Relaxed structures from a DFT study of As at the coincidence interface of Cu(111) with β-Si3N4(0001)

They can include metastable forms and reference structures, such as a clean host or a free molecule. Learned potentials proposed many of the starting structures, and made any amorphous part.

A slab (AsCu59N32Si24), relaxed in r2SCAN with the first 23 atoms held:
116
Lattice="7.5849 0 0 -3.7924 6.5687 0 0 0 37.65" pbc="T T F"
N 2.398 0.211 15.464
N 6.218 1.977 15.464
Si 0.215 2.674 15.516
N 0.006 4.386 15.549
N 2.779 4.402 15.464
Si -1.581 5.061 15.516
Si 1.384 5.423 15.516
Si 2.376 1.151 16.909
Si 5.415 1.488 16.909
N 1.024 2.183 16.947
N 3.798 2.197 16.91
Si 3.604 3.951 16.909
N -2.411 4.607 16.947
N 1.406 6.37 16.947
Cu 0.073 2.856 18.585
Cu -1.353 5.094 18.585
Cu 1.298 5.21 18.585
Cu 3.698 0.677 18.944
Cu 5.165 2.87 18.944
Cu 2.532 3.043 18.944
Cu 1.276 0.68 18.962
Cu 6.373 0.77 18.962
Cu 3.747 5.14 18.962
N 0.006 4.386 6.497
N 2.367 0.26 6.713
N 6.192 1.925 6.713
N 2.837 4.404 6.712
Si -0.025 2.71 6.967
Si 1.474 5.197 6.967
Si -1.43 5.251 6.967
Si 2.404 1.184 8.116
Si 5.373 1.495 8.116
Si 3.619 3.911 8.116
N 3.799 2.196 8.157
N 1.031 2.269 8.218
N -2.34 4.557 8.218
N 1.327 6.332 8.218
N 2.35 0.248 9.641
N 6.21 1.916 9.641
N 0.006 4.386 9.644
N 2.835 4.426 9.64
Si 0.184 2.659 9.695
Si -1.579 5.095 9.695
Si 1.413 5.404 9.695
Si 2.412 1.17 11.101
Si 5.38 1.509 11.101
N 1.013 2.193 11.132
N 3.798 2.196 11.111
Si 3.603 3.91 11.101
N -2.397 4.61 11.132
N 1.402 6.355 11.132
N 2.387 0.226 12.563
N 6.211 1.96 12.563
Si 0.203 2.672 12.588
N 0.006 4.386 12.589
N 2.797 4.404 12.563
Si -1.577 5.072 12.588
Si 1.392 5.414 12.588
Si 2.409 1.169 14.017
Si 5.383 1.508 14.017
N 1.011 2.185 14.038
N 3.798 2.197 14.043
Si 3.603 3.913 14.017
N -2.403 4.617 14.038
N 1.41 6.357 14.038
Cu 0.002 4.388 20.645
Cu 5.047 0 20.927
Cu -1.219 2.218 20.941
Cu 1.26 2.212 20.927
Cu -2.517 4.384 20.927
Cu 2.489 4.418 20.941
Cu -1.27 6.53 20.939
Cu 0.005 0.007 20.984
Cu 3.795 2.199 20.959
Cu -0.006 1.48 23.007
Cu 2.514 1.462 22.987
Cu 5.06 1.474 22.987
Cu -1.255 3.676 22.958
Cu 1.234 3.674 22.961
Cu 3.777 3.674 22.989
Cu -2.529 5.844 23.014
Cu -0.009 5.832 22.956
Cu 2.514 5.854 23.005
Cu 3.777 0.739 25.026
Cu 2.5 2.939 25.032
Cu 5.044 2.948 25.027
Cu 1.243 0.749 25.065
Cu 6.305 0.744 25.064
Cu -0.019 2.945 25.055
Cu -1.273 5.121 25.074
Cu 1.238 5.129 25.052
Cu 3.778 5.131 25.065
Cu 2.505 0.023 27.118
Cu 5.025 0.022 27.106
Cu 7.566 0.018 27.141
Cu 1.232 2.223 27.12
Cu 3.765 2.211 27.07
Cu 6.291 2.216 27.097
Cu 2.492 4.402 27.108
Cu 5.034 4.401 27.128
Cu -0.009 4.389 27.164
Cu 2.475 1.485 29.127
Cu 5.018 1.488 29.123
Cu 3.746 3.69 29.125
Cu -0.057 1.515 29.164
Cu -1.277 3.68 29.197
Cu -2.532 5.849 29.222
Cu -0.029 5.842 29.195
Cu 2.46 5.868 29.163
Cu 1.233 3.675 29.309
Cu 3.749 0.806 31.112
Cu 6.267 0.764 31.12
Cu 4.968 2.928 31.113
Cu 1.18 0.793 31.159
Cu 3.703 5.153 31.156
As 2.513 2.922 31.352

A slab (AsCu60N32Si24), relaxed in r2SCAN with the first 23 atoms held:
117
Lattice="7.5849 0 0 -3.7924 6.5687 0 0 0 37.65" pbc="T T F"
N 2.398 0.211 15.464
N 6.218 1.977 15.464
Si 0.215 2.674 15.516
N 0.006 4.386 15.549
N 2.779 4.402 15.464
Si -1.581 5.061 15.516
Si 1.384 5.423 15.516
Si 2.376 1.151 16.909
Si 5.415 1.488 16.909
N 1.024 2.183 16.947
N 3.798 2.197 16.91
Si 3.604 3.951 16.909
N -2.411 4.607 16.947
N 1.406 6.37 16.947
Cu 0.073 2.856 18.585
Cu -1.353 5.094 18.585
Cu 1.298 5.21 18.585
Cu 3.698 0.677 18.944
Cu 5.165 2.87 18.944
Cu 2.532 3.043 18.944
Cu 1.276 0.68 18.962
Cu 6.373 0.77 18.962
Cu 3.747 5.14 18.962
As -0.387 3.795 5.343
N 0.134 5.339 6.283
N 1.686 0.442 6.727
N 2.863 4.701 6.745
Si -1.584 5.344 6.697
N 6.235 1.032 6.786
Si 0.282 1.51 6.807
Si 1.726 5.858 6.905
N 3.775 2.267 8.009
Si 3.619 4.034 8.05
N -2.279 4.602 8.142
Si 2.367 1.274 8.178
Si 5.295 1.482 8.238
N 0.928 2.237 8.234
N 1.15 6.403 8.441
N 2.351 0.271 9.62
N 2.831 4.434 9.622
Si -1.569 5.106 9.637
N 6.156 1.995 9.656
Si 0.14 2.701 9.675
N -0.01 4.393 9.726
Si 1.383 5.385 9.746
Si 2.384 1.184 11.096
Si 5.36 1.51 11.121
N 0.978 2.189 11.116
N 3.779 2.204 11.093
Si 3.605 3.929 11.08
N -2.405 4.643 11.101
N 1.42 6.36 11.18
N 2.38 0.233 12.556
N 6.195 1.982 12.572
Si 0.195 2.681 12.582
N 0.004 4.393 12.613
N 2.797 4.396 12.562
Si -1.582 5.077 12.567
Si 1.396 5.413 12.609
Si 2.404 1.17 14.011
Si 5.379 1.51 14.019
N 1.004 2.183 14.036
N 3.794 2.195 14.049
Si 3.605 3.913 14.01
N -2.404 4.623 14.033
N 1.415 6.361 14.054
Cu 0.005 4.387 20.655
Cu -1.215 2.215 20.939
Cu 1.266 2.21 20.926
Cu -2.511 4.383 20.927
Cu 2.495 4.416 20.939
Cu -1.267 6.528 20.939
Cu 1.258 6.567 20.928
Cu 0.004 0.008 20.982
Cu 3.797 2.197 20.958
Cu 0.002 1.478 23.006
Cu 2.522 1.46 22.987
Cu 5.067 1.471 22.989
Cu -1.251 3.67 22.959
Cu 1.245 3.67 22.955
Cu 3.783 3.669 22.987
Cu -2.527 5.843 23.007
Cu -0.002 5.832 22.959
Cu 2.52 5.85 23.005
Cu 3.792 0.737 25.037
Cu -0.002 2.937 25.049
Cu 2.516 2.931 25.035
Cu 5.053 2.938 25.036
Cu 1.253 5.121 25.049
Cu 1.254 0.742 25.061
Cu 6.319 0.737 25.062
Cu -1.265 5.116 25.051
Cu 3.79 5.125 25.061
Cu 2.519 0.012 27.102
Cu 5.047 0.011 27.11
Cu 7.575 0.014 27.141
Cu -1.272 2.205 27.1
Cu 1.253 2.207 27.111
Cu 3.782 2.203 27.096
Cu -2.535 4.395 27.112
Cu -0.01 4.392 27.124
Cu 2.517 4.394 27.1
Cu 2.497 1.465 29.137
Cu 5.06 1.467 29.137
Cu 3.777 3.685 29.137
Cu -0.016 1.513 29.184
Cu -1.263 3.674 29.185
Cu 1.235 3.676 29.188
Cu -2.511 5.839 29.184
Cu -0.015 5.836 29.186
Cu 2.483 5.835 29.186
Cu 1.248 0.746 31.133
Cu 6.308 0.743 31.135
Cu 3.78 0.787 31.123
Cu 2.554 2.913 31.123
Cu 5.005 2.913 31.122
Cu 3.782 5.127 31.135

A slab (AsCu59N32Si24), relaxed in r2SCAN with the first 23 atoms held:
116
Lattice="7.5849 0 0 -3.7924 6.5687 0 0 0 37.65" pbc="T T F"
N 2.398 0.211 15.464
N 6.218 1.977 15.464
Si 0.215 2.674 15.516
N 0.006 4.386 15.549
N 2.779 4.402 15.464
Si -1.581 5.061 15.516
Si 1.384 5.423 15.516
Si 2.376 1.151 16.909
Si 5.415 1.488 16.909
N 1.024 2.183 16.947
N 3.798 2.197 16.91
Si 3.604 3.951 16.909
N -2.411 4.607 16.947
N 1.406 6.37 16.947
Cu 0.073 2.856 18.585
Cu -1.353 5.094 18.585
Cu 1.298 5.21 18.585
Cu 3.698 0.677 18.944
Cu 5.165 2.87 18.944
Cu 2.532 3.043 18.944
Cu 1.276 0.68 18.962
Cu 6.373 0.77 18.962
Cu 3.747 5.14 18.962
N 0.006 4.386 6.497
N 2.367 0.26 6.713
N 6.192 1.925 6.713
N 2.837 4.404 6.713
Si -0.025 2.71 6.968
Si 1.474 5.197 6.967
Si -1.43 5.251 6.968
Si 2.404 1.183 8.117
Si 5.373 1.495 8.117
Si 3.619 3.911 8.117
N 3.799 2.196 8.158
N 1.031 2.269 8.219
N -2.34 4.557 8.219
N 1.327 6.332 8.219
N 2.35 0.248 9.641
N 6.211 1.916 9.641
N 0.006 4.386 9.645
N 2.835 4.425 9.641
Si 0.185 2.659 9.696
Si -1.579 5.095 9.696
Si 1.413 5.404 9.696
Si 2.412 1.17 11.101
Si 5.381 1.509 11.101
N 1.014 2.193 11.132
N 3.799 2.196 11.111
Si 3.603 3.91 11.101
N -2.397 4.61 11.132
N 1.402 6.355 11.132
N 2.387 0.225 12.564
N 6.211 1.96 12.564
Si 0.203 2.672 12.588
N 0.006 4.386 12.589
N 2.797 4.404 12.564
Si -1.577 5.072 12.589
Si 1.392 5.414 12.588
Si 2.41 1.169 14.017
Si 5.383 1.508 14.017
N 1.011 2.185 14.038
N 3.798 2.196 14.043
Si 3.603 3.913 14.017
N -2.403 4.617 14.038
N 1.41 6.357 14.038
Cu 0.001 4.388 20.649
Cu 5.05 0.001 20.925
Cu -1.218 2.216 20.939
Cu 1.264 2.212 20.926
Cu -2.515 4.385 20.927
Cu 2.491 4.416 20.94
Cu -1.269 6.53 20.941
Cu 0.005 0.007 20.982
Cu 3.795 2.198 20.958
Cu 0 1.479 23.004
Cu 2.519 1.463 22.988
Cu 5.065 1.472 22.988
Cu -1.252 3.671 22.956
Cu 1.242 3.67 22.958
Cu 3.779 3.673 22.991
Cu -2.531 5.846 23.016
Cu -0.003 5.834 22.954
Cu 2.519 5.852 23.003
Cu 3.783 0.743 25.031
Cu -0.012 2.941 25.048
Cu 2.506 2.936 25.047
Cu 5.044 2.944 25.031
Cu -1.277 5.124 25.043
Cu 1.245 5.129 25.047
Cu 6.309 0.744 25.059
Cu 1.243 0.757 25.073
Cu 3.772 5.13 25.073
Cu 2.518 0.018 27.094
Cu 5.045 0.023 27.11
Cu 7.567 0.02 27.144
Cu 1.245 2.221 27.136
Cu 3.793 2.199 27.097
Cu 6.304 2.204 27.099
Cu -0.029 4.405 27.095
Cu 2.502 4.397 27.121
Cu 5.046 4.395 27.105
Cu 2.526 1.43 29.146
Cu 3.82 3.679 29.144
Cu -0.015 1.484 29.22
Cu 5.071 1.462 29.161
Cu -1.293 3.673 29.207
Cu -2.522 5.845 29.164
Cu 2.506 5.849 29.22
Cu -0.031 5.863 29.208
As 1.169 3.715 29.345
Cu 1.32 0.674 31.17
Cu 6.352 0.721 31.181
Cu 3.822 0.788 31.168
Cu 2.588 2.894 31.159
Cu 5.032 2.882 31.167
Cu 3.876 5.103 31.169

A slab (AsCu60N32Si24), relaxed in r2SCAN with the first 23 atoms held:
117
Lattice="7.5849 0 0 -3.7924 6.5687 0 0 0 37.65" pbc="T T F"
N 2.398 0.211 15.464
N 6.218 1.977 15.464
Si 0.215 2.674 15.516
N 0.006 4.386 15.549
N 2.779 4.402 15.464
Si -1.581 5.061 15.516
Si 1.384 5.423 15.516
Si 2.376 1.151 16.909
Si 5.415 1.488 16.909
N 1.024 2.183 16.947
N 3.798 2.197 16.91
Si 3.604 3.951 16.909
N -2.411 4.607 16.947
N 1.406 6.37 16.947
Cu 0.073 2.856 18.585
Cu -1.353 5.094 18.585
Cu 1.298 5.21 18.585
Cu 3.698 0.677 18.944
Cu 5.165 2.87 18.944
Cu 2.532 3.043 18.944
Cu 1.276 0.68 18.962
Cu 6.373 0.77 18.962
Cu 3.747 5.14 18.962
As 6.373 0.814 5.388
N -0.053 4.632 6.426
N 2.282 0.384 6.708
Si 1.481 5.608 6.674
N -0.938 2.001 6.815
N 2.269 4.071 6.876
Si -1.495 5.362 6.913
Si 0.615 3.142 7.023
N 3.909 2.19 8.083
Si 3.505 3.852 8.121
N -2.47 4.633 8.118
Si 2.472 1.187 8.164
Si 5.533 1.581 8.165
N 1.497 6.427 8.205
N 1.138 2.26 8.39
N 0.001 4.421 9.544
N 2.409 0.237 9.65
N 2.813 4.409 9.643
Si -1.609 5.094 9.641
Si 1.426 5.447 9.633
N 6.244 2.01 9.689
Si 0.232 2.702 9.75
Si 2.426 1.171 11.114
Si 5.39 1.522 11.113
N 3.806 2.203 11.089
Si 3.602 3.917 11.099
N -2.399 4.624 11.099
N 1.425 6.365 11.105
N 1.033 2.202 11.176
N 2.395 0.226 12.565
N 6.211 1.968 12.574
Si 0.206 2.676 12.611
N 0.01 4.391 12.556
N 2.805 4.412 12.558
Si -1.575 5.075 12.572
Si 1.399 5.422 12.57
Si 2.412 1.169 14.024
Si 5.381 1.506 14.025
N 1.014 2.187 14.046
N 3.798 2.199 14.033
Si 3.605 3.918 14.019
N -2.397 4.618 14.024
N 1.409 6.355 14.028
Cu 0.005 4.387 20.653
Cu -1.215 2.215 20.941
Cu 1.266 2.21 20.926
Cu -2.511 4.383 20.926
Cu 2.494 4.415 20.94
Cu -1.266 6.528 20.94
Cu 1.258 6.567 20.927
Cu 0.005 0.008 20.981
Cu 3.797 2.197 20.958
Cu 0.002 1.477 23.006
Cu 2.522 1.46 22.987
Cu 5.067 1.471 22.989
Cu -1.25 3.67 22.96
Cu 1.245 3.669 22.956
Cu 3.783 3.669 22.988
Cu -2.527 5.843 23.007
Cu -0.001 5.831 22.959
Cu 2.52 5.85 23.005
Cu 3.792 0.736 25.037
Cu -0.002 2.936 25.05
Cu 2.516 2.93 25.035
Cu 5.054 2.937 25.036
Cu 1.253 5.12 25.049
Cu 1.254 0.741 25.061
Cu 6.319 0.737 25.062
Cu -1.265 5.116 25.051
Cu 3.79 5.125 25.061
Cu 2.52 0.011 27.103
Cu 5.048 0.011 27.11
Cu 7.575 0.013 27.141
Cu -1.271 2.205 27.1
Cu 1.253 2.206 27.111
Cu 3.783 2.202 27.096
Cu -2.534 4.394 27.112
Cu -0.01 4.392 27.124
Cu 2.517 4.394 27.1
Cu 2.498 1.464 29.137
Cu 5.061 1.466 29.137
Cu 3.777 3.684 29.137
Cu -0.015 1.512 29.184
Cu -1.262 3.673 29.186
Cu 1.235 3.675 29.188
Cu -2.511 5.838 29.184
Cu -0.015 5.835 29.186
Cu 2.483 5.834 29.186
Cu 1.248 0.745 31.133
Cu 6.309 0.742 31.135
Cu 3.78 0.786 31.123
Cu 2.554 2.912 31.123
Cu 5.005 2.911 31.122
Cu 3.782 5.126 31.135

A slab (AsCu60N32Si24, net moment 1 μB), relaxed in r2SCAN with the first 23 atoms held:
117
Lattice="7.5849 0 0 -3.7924 6.5687 0 0 0 37.65" pbc="T T F"
N 2.398 0.211 15.464
N 6.218 1.977 15.464
Si 0.215 2.674 15.516
N 0.006 4.386 15.549
N 2.779 4.402 15.464
Si -1.581 5.061 15.516
Si 1.384 5.423 15.516
Si 2.376 1.151 16.909
Si 5.415 1.488 16.909
N 1.024 2.183 16.947
N 3.798 2.197 16.91
Si 3.604 3.951 16.909
N -2.411 4.607 16.947
N 1.406 6.37 16.947
Cu 0.073 2.856 18.585
Cu -1.353 5.094 18.585
Cu 1.298 5.21 18.585
Cu 3.698 0.677 18.944
Cu 5.165 2.87 18.944
Cu 2.532 3.043 18.944
Cu 1.276 0.68 18.962
Cu 6.373 0.77 18.962
Cu 3.747 5.14 18.962
As 6.33 0.834 5.368
N -0.052 4.627 6.43
N 2.279 0.38 6.712
Si 1.48 5.601 6.675
N -0.94 2.005 6.815
N 2.272 4.067 6.874
Si -1.493 5.359 6.919
Si 0.603 3.127 7.02
N 3.912 2.186 8.086
Si 3.504 3.848 8.12
N -2.47 4.632 8.123
Si 2.472 1.187 8.165
Si 5.539 1.58 8.159
N 1.502 6.424 8.204
N 1.143 2.264 8.395
N 0.001 4.422 9.551
N 2.814 4.408 9.645
Si -1.609 5.094 9.642
Si 1.427 5.447 9.632
N 2.409 0.236 9.653
N 6.247 2.008 9.689
Si 0.234 2.702 9.75
Si 2.426 1.171 11.113
Si 5.392 1.521 11.11
N 3.808 2.202 11.093
Si 3.602 3.917 11.098
N -2.399 4.623 11.103
N 1.426 6.364 11.106
N 1.034 2.202 11.179
N 2.396 0.226 12.567
N 6.212 1.968 12.575
Si 0.206 2.676 12.611
N 0.01 4.391 12.562
N 2.805 4.412 12.56
Si -1.574 5.075 12.572
Si 1.399 5.422 12.569
Si 2.412 1.169 14.022
Si 5.381 1.506 14.022
N 1.015 2.187 14.049
N 3.798 2.199 14.038
Si 3.606 3.918 14.017
N -2.397 4.618 14.027
N 1.41 6.355 14.03
Cu 0.005 4.387 20.653
Cu -1.215 2.215 20.94
Cu 1.266 2.21 20.926
Cu -2.511 4.383 20.926
Cu 2.494 4.416 20.94
Cu -1.266 6.528 20.94
Cu 1.258 6.567 20.927
Cu 0.004 0.008 20.981
Cu 3.797 2.197 20.958
Cu 0.002 1.477 23.006
Cu 2.522 1.46 22.987
Cu 5.067 1.471 22.989
Cu -1.251 3.67 22.96
Cu 1.245 3.669 22.956
Cu 3.783 3.669 22.988
Cu -2.527 5.843 23.007
Cu -0.002 5.832 22.959
Cu 2.52 5.85 23.005
Cu 3.792 0.737 25.037
Cu -0.002 2.937 25.05
Cu 2.516 2.931 25.035
Cu 5.053 2.938 25.036
Cu 1.253 5.121 25.049
Cu 1.254 0.742 25.061
Cu 6.319 0.737 25.062
Cu -1.266 5.117 25.051
Cu 3.79 5.125 25.061
Cu 2.519 0.012 27.103
Cu 5.047 0.011 27.11
Cu 7.575 0.013 27.141
Cu -1.272 2.205 27.1
Cu 1.253 2.206 27.111
Cu 3.782 2.203 27.096
Cu -2.535 4.395 27.112
Cu -0.01 4.392 27.124
Cu 2.517 4.394 27.1
Cu 2.497 1.465 29.137
Cu 5.06 1.467 29.137
Cu 3.777 3.685 29.137
Cu -0.016 1.512 29.185
Cu -1.263 3.674 29.186
Cu 1.235 3.676 29.188
Cu -2.511 5.839 29.184
Cu -0.015 5.836 29.186
Cu 2.483 5.835 29.186
Cu 1.248 0.745 31.134
Cu 6.308 0.742 31.136
Cu 3.779 0.787 31.123
Cu 2.554 2.912 31.124
Cu 5.005 2.912 31.122
Cu 3.782 5.127 31.135
